Calculated properties

La6Sb5As [C2/m]
functional: r2SCAN+rVV10
plasma frequency: 0.93 eV
rms Fermi velocity: 3.96 ×10⁵ m/s
resistivity times mean free path: 235 ×10⁻¹⁶ Ω m²

Ba2Mg12Ga7 [P-3, #147]
functional: r2SCAN meta-GGA
plasma frequency: 3.06 eV
rms Fermi velocity: 4.24 ×10⁵ m/s
resistivity times mean free path: 24.2 ×10⁻¹⁶ Ω m²
lowest plasma frequency: 2.49 eV
highest plasma frequency: 3.97 eV
resistivity times mean free path along best axis: 15.2 ×10⁻¹⁶ Ω m²

Ca3Pt2Au [Cmmm, #65]
functional: r2SCAN meta-GGA
plasma frequency: 5.10 eV
rms Fermi velocity: 8.97 ×10⁵ m/s
resistivity times mean free path: 18.0 ×10⁻¹⁶ Ω m²
lowest plasma frequency: 5.00 eV
highest plasma frequency: 5.26 eV
resistivity times mean free path along best axis: 15.7 ×10⁻¹⁶ Ω m²

Ti3CrMn4 [P4/mmm, #123]
functional: r2SCAN meta-GGA
plasma frequency: 4.16 eV
rms Fermi velocity: 3.47 ×10⁵ m/s
resistivity times mean free path: 10.6 ×10⁻¹⁶ Ω m²
lowest plasma frequency: 3.41 eV
highest plasma frequency: 4.48 eV
resistivity times mean free path along best axis: 8.98 ×10⁻¹⁶ Ω m²

ScNi2Al5 [Immm, #71]
functional: r2SCAN meta-GGA
plasma frequency: 4.98 eV
rms Fermi velocity: 7.09 ×10⁵ m/s
resistivity times mean free path: 14.5 ×10⁻¹⁶ Ω m²
lowest plasma frequency: 4.88 eV
highest plasma frequency: 5.15 eV
resistivity times mean free path along best axis: 13.5 ×10⁻¹⁶ Ω m²

TaMoIr6 [P4/mmm]
functional: r2SCAN meta-GGA
plasma frequency: 5.45 eV
rms Fermi velocity: 6.02 ×10⁵ m/s
resistivity times mean free path: 11.0 ×10⁻¹⁶ Ω m²
lowest plasma frequency: 5.32 eV
highest plasma frequency: 5.51 eV
resistivity times mean free path along best axis: 10.8 ×10⁻¹⁶ Ω m²

TiCrMnIr [F-43m, #216]
functional: r2SCAN meta-GGA
plasma frequency: 0.62 eV
rms Fermi velocity: 2.76 ×10⁵ m/s
resistivity times mean free path: 390 ×10⁻¹⁶ Ω m²
spin polarisation of current: -99 %

La4Bi2AsSe [P2/m, #10]
functional: r2SCAN+rVV10
plasma frequency: 3.04 eV
rms Fermi velocity: 6.15 ×10⁵ m/s
resistivity times mean free path: 32.9 ×10⁻¹⁶ Ω m²
lowest plasma frequency: 2.98 eV
highest plasma frequency: 3.10 eV
resistivity times mean free path along best axis: 31.8 ×10⁻¹⁶ Ω m²

MgZrPd6 [P4/mmm]
functional: r2SCAN meta-GGA
plasma frequency: 3.98 eV
rms Fermi velocity: 3.79 ×10⁵ m/s
resistivity times mean free path: 13.9 ×10⁻¹⁶ Ω m²
lowest plasma frequency: 3.90 eV
highest plasma frequency: 4.02 eV
resistivity times mean free path along best axis: 13.2 ×10⁻¹⁶ Ω m²

W2RhIr [Pmm2]
functional: r2SCAN meta-GGA
plasma frequency: 6.49 eV
rms Fermi velocity: 6.09 ×10⁵ m/s
resistivity times mean free path: 7.51 ×10⁻¹⁶ Ω m²
lowest plasma frequency: 6.12 eV
highest plasma frequency: 7.09 eV
resistivity times mean free path along best axis: 6.28 ×10⁻¹⁶ Ω m²

tetragonal pentatantalum trisilicide
functional: r2SCAN meta-GGA
plasma frequency: 3.94 eV
rms Fermi velocity: 5.34 ×10⁵ m/s
resistivity times mean free path: 17.7 ×10⁻¹⁶ Ω m²
lowest plasma frequency: 3.90 eV
highest plasma frequency: 4.02 eV
resistivity times mean free path along best axis: 16.9 ×10⁻¹⁶ Ω m²

Nd2Co3Al9 [Cmcm, #63]
functional: r2SCAN meta-GGA
plasma frequency: 2.60 eV
rms Fermi velocity: 3.10 ×10⁵ m/s
resistivity times mean free path: 24.0 ×10⁻¹⁶ Ω m²
lowest plasma frequency: 1.89 eV
highest plasma frequency: 3.07 eV
resistivity times mean free path along best axis: 17.6 ×10⁻¹⁶ Ω m²

Hf4InGeC2 [P-6m2]
functional: r2SCAN meta-GGA
plasma frequency: 4.21 eV
rms Fermi velocity: 5.77 ×10⁵ m/s
resistivity times mean free path: 16.9 ×10⁻¹⁶ Ω m²
lowest plasma frequency: 2.97 eV
highest plasma frequency: 4.70 eV
resistivity times mean free path along best axis: 14.2 ×10⁻¹⁶ Ω m²

V2RuRh3 [P2/m, #10]
functional: r2SCAN meta-GGA
plasma frequency: 4.32 eV
rms Fermi velocity: 3.61 ×10⁵ m/s
resistivity times mean free path: 10.4 ×10⁻¹⁶ Ω m²
lowest plasma frequency: 2.94 eV
highest plasma frequency: 5.10 eV
resistivity times mean free path along best axis: 7.61 ×10⁻¹⁶ Ω m²

CoPt2Se6 [C2/m, #12]
functional: r2SCAN+rVV10
plasma frequency: 2.18 eV
rms Fermi velocity: 3.37 ×10⁵ m/s
resistivity times mean free path: 38.2 ×10⁻¹⁶ Ω m²
lowest plasma frequency: 1.50 eV
highest plasma frequency: 2.71 eV
resistivity times mean free path along best axis: 26.8 ×10⁻¹⁶ Ω m²

Hf2NiPdCu2In2 [P-4m2]
functional: r2SCAN meta-GGA
plasma frequency: 3.90 eV
rms Fermi velocity: 5.13 ×10⁵ m/s
resistivity times mean free path: 17.2 ×10⁻¹⁶ Ω m²
lowest plasma frequency: 3.78 eV
highest plasma frequency: 3.96 eV
resistivity times mean free path along best axis: 16.7 ×10⁻¹⁶ Ω m²